{"formula": "H diffusion along the Σ11 (113)[1-10] symmetric tilt grain boundary in fcc Cu", "xc": "RPBE", "remark": "the same calculation in r2SCAN missed its lab check", "solute segregation energy from the preferred site in bulk copper (negative for binding) [eV]": -0.08}